First-principles data

| crystal | system | functional | remark | result |
|---|---|---|---|---|
| C6* (ring) → C6* (chain) on Ru(101̄5) | chain-C6: a chain of bare carbon atoms, ring-C6: a ring of bare carbon atoms | RPBE//rev-vdW-DF2 | not checked against measurements | ΔE_rxn (species adsorbed separately) -1.48 eV |
| Mo (110), bare | reaction Et2S → C2H5S* + C2H5* (Et2S = diethyl sulfide), surface cell area 1.12 nm² | optB88-vdW//r²SCAN+rVV10 | not checked against measurements | ΔEr for forming the adsorbed products from the non-interacting reactants -3.17 eV |